Calculated properties

1. Al$_{3}$Mo$_{2}$ (space group C2/m): r2SCAN+SOC mean density of states in a window of roughly ±0.2 eV centred on E$_{F}$ 0.612 states/eV per atom
2. SiTi (space group P6$_{3}$/mmc): HISS calculated E$_{gap}$ 0.0 eV [experiment: SiTi (Pnma): band gap = 0 eV (metallic, no gap)]
3. PtTa (space group P4/mmm): WC bulk modulus K 280 GPa
4. Ga$_{2}$Ge$_{3}$InLa$_{3}$Y$_{3}$ (space group C2), -3% biaxial strain in the (001) plane: r²SCAN mean density of states in a window of roughly ±0.4 eV centred on E$_{F}$ 0.641 states/eV per atom, ΔE vs. the undeformed cell 23.23 meV atom⁻¹, average in-plane stress (tensile positive) -5.004 GPa
5. Ag$_{3}$FrP$_{2}$Rb$_{2}$ (space group R$\bar{3}$m): MS2 m$_{e}$* 0.30 m0
6. AlBaGaSn$_{2}$ (space group I$\bar{4}$m2), on the lattice of BaMgGaSn2: HSE mean density of states in a window of roughly ±0.2 eV centred on E$_{F}$ 0.306 states/eV per atom
7. MgPbSn$_{2}$Te$_{4}$ (space group P2/m): r2SCAN0 calculated E$_{gap}$ 0.9 eV
8. Bi$_{2}$O$_{2}$S (space group P$\bar{3}$m1), -2% biaxial strain in the (0001) plane: HSE calculated E$_{gap}$ 2.4 eV
9. Al$_{5}$P$_{4}$Sb (space group R3m), +1% biaxial strain in the (0001) plane: PET-OMAD-S (machine-learned potential) average volume per atom 22 Å³/atom
10. MoS$_{6}$Sn$_{2}$ (space group R$\bar{3}$): rVV10 bulk modulus K 41 GPa
11. MnPSe (space group Pmn2$_{1}$): r²SCAN (remark: doubtful: the gap is so narrow that the bands may be crossed or inverted) calculated E$_{gap}$ 0.1 eV
12. Be2Si2P3Sb (space group C2): HSEsol calculated E$_{gap}$ 1.3 eV